- MgLa2Au3Ga4 (P-4m2, tetragonal), neutral missing La atom, 30-atom supercell, elemental reference states: r²SCAN+SOC (remark: doubtful: it includes the strain energy of another functional's geometry) formation energy 4.30 eV
- Mg5Ta3N8 (R-3m, rhombohedral), neutral missing N atom (next to 3 Mg and 3 Ta), 32-atom supercell, elemental reference states: DFT-HSE06 (remark: doubtful: it includes the strain energy of another functional's geometry) formation energy 3.65 eV
- LaRuGe3 (I4mm), neutral La vacancy, 25-atom cell, from the pure elements: PET-MAD-S 1.6 (machine-learned potential) formation energy 4.62 eV
- RhCo5Pt2 (I4/mmm, tetragonal), neutral Rh-on-Co antisite defect (next to 8 Co and 4 Pt), 32-atom supercell, elemental reference states: r²SCAN+rVV10 (remark: doubtful: it includes the strain energy of another functional's geometry) formation energy 0.02 eV
- Ni2AuInSb (P3m1, trigonal), neutral missing Sb atom, 45-atom supercell, elemental reference states: BLYP (remark: doubtful: it includes the strain energy of another functional's geometry) formation energy 0.20 eV
- KAg2SbSe4 (I-42m, tetragonal), neutral missing Ag atom, 32-atom supercell, elemental reference states: DFT-HSE06 (remark: doubtful: it includes the strain energy of another functional's geometry) formation energy 0.97 eV
- TiAlNb2C4 (P-1, triclinic), neutral missing C atom (next to 1 Al, 3 Nb and 2 Ti), 32-atom supercell, elemental reference states: DFT-HSE06 (remark: doubtful: it includes the strain energy of another functional's geometry) formation energy 0.35 eV
- Sn3Ge7 (I-4m2, tetragonal), neutral missing Sn atom (next to 4 Sn), 30-atom supercell, Ge-rich conditions: SCAN (remark: doubtful: it includes the strain energy of another functional's geometry) formation energy 0.54 eV